DFT results

At the r2SCAN+rVV10 level, a 2-atom Co cluster on α-cristobalite SiO2(101) with 4.9 Si-H per nm² (remark: this method missed its lab check; reactions weren't searched for, so a lower one may exist) shows an energy of the surface-bond-breaking configuration relative to the lowest-energy intact configuration of -0.45 eV.